With PBEsol, we obtain for Ca2OsH6 [Fm-3m] a lowest Γ-point phonon frequency excluding acoustic modes (imaginary reported as negative) of 174.2 cm-1.
With PBE+D3, we obtain for Au5 Bi1 [#155] (+0.8% uniaxial strain parallel to [11̄00]) a D(E) averaged from about 0.2 eV below to about 0.2 eV above EF of 0.243 states/eV per atom, a strain energy Es of 0.024 meV atom⁻¹ and a σ (uniaxial, tension positive) of 0.029 GPa.
Calculations on WFeCo2P2 [Pmc21] with PBE yield a net magnetic moment μ of 0.45 μB/atom.
Calculations on tetragonal YOCl [P4/nmm] (+1.12% shear strain between [001] and [100]) with PBEsol yield a computed lowest direct bandgap of 5.140 eV.
With PBEsol, we obtain for Fe1 Mn1 [#221] a θD from the mean sound velocity of 545.9 K.
With AM05, we obtain for orthorhombic PdSi a D(E) averaged from about 0.4 eV below to about 0.4 eV above EF of 0.285 states/eV per atom.
Calculations on B1 In1 N1 Sb1 [#156] with PET-OMat-S (machine-learned potential) yield a Hill shear modulus of 40.30 GPa, a Hill Young's modulus EH of 103.7 GPa, an elastic stiffness c11 of 155.8 GPa, an elastic stiffness c12 of 58.40 GPa, an elastic stiffness c13 of 28.77 GPa and an elastic stiffness c33 of 183.1 GPa.
Calculations on Ni1 Pt1 Si1 [#216] with SevenNet-0 (machine-learned potential) yield a Hill shear modulus of 27.56 GPa, a Hill Young's modulus EH of 78.73 GPa, an elastic stiffness c11 of 212.1 GPa, an elastic stiffness c12 of 169.4 GPa and an elastic stiffness c44 of 32.68 GPa.